Simulation summary

- free-standing (011) slab of polar orthorhombic (Pca21) ZrO2 with 8 cation layers, polar c axis, +1.5% in-plane biaxial strain, 1 OH⁻ on the P+ face and 1 H⁺ on the P− face per 39 Å²: r2SCAN+rVV10 (remark: not checked against measurements) effective coordination number in cation layer 7, counted from the positively polarized surface 6.7, effective coordination number in cation layer 8, counted from the positively polarized surface 5.2
- free-standing (011) slab of polar orthorhombic (Pca21) HfO2 with 8 cation layers, polar c axis, +1.5% in-plane biaxial strain, 1 OH⁻ on the P+ face and 1 H⁺ on the P− face per 38 Å²: r2SCAN+rVV10 (remark: not checked against measurements) effective coordination number in cation layer 7, counted from the positively polarized surface 6.8, effective coordination number in cation layer 8, counted from the positively polarized surface 5.3
- free-standing (101) slab of polar orthorhombic (Pca21) Hf0.5Zr0.5O2 with 16 cation layers, c-axis polarization, alternating hafnium and zirconium planes, uncovered surfaces: r2SCAN+rVV10 (remark: not checked against measurements; it may have no barrier to the lower form; only metastable) effective coordination number in cation layer 7, counted from the positively polarized surface 6.5, effective coordination number in cation layer 8, counted from the positively polarized surface 6.5, effective coordination number in cation layer 9, counted from the positively polarized surface 6.5, effective coordination number in cation layer 10, counted from the positively polarized surface 6.5, effective coordination number in cation layer 11, counted from the positively polarized surface 6.5, effective coordination number in cation layer 12, counted from the positively polarized surface 6.4